Calculated properties

Sb2Se3S in Cm by HSE06+D3 -> computed energy band gap 1.47 eV